Compound	Space group	System	Theory	Result
cristobalite-like GeSe2	I-42d	interstitial W	r2SCAN+rVV10	distance from the W atom to its nearest neighbour, Se (charge +3) 2.55 Å; distance from the W atom to its nearest neighbour, Se (charge +2) 2.56 Å; distance from the W atom to its nearest neighbour, Se (charge +1) 2.47 Å; distance from the W atom to its nearest neighbour, Se (charge 0) 2.48 Å; distance from the W atom to its nearest neighbour, Se (charge -1) 2.30 Å; distance from the W atom to its nearest neighbour, Se (charge -2) 2.23 Å
magnesium zinc selenide (MgZnSe2)	P-4m2	point defect W_i, alloy with ordered site occupancies	DFT-HSE06	distance from the W atom to its nearest neighbour, Se (charge +3) 2.69 Å; distance from the W atom to its nearest neighbour, Zn (charge +2) 2.60 Å; distance from the W atom to its nearest neighbour, Zn (charge +1) 2.60 Å; distance from the W atom to its nearest neighbour, Zn (charge 0) 2.57 Å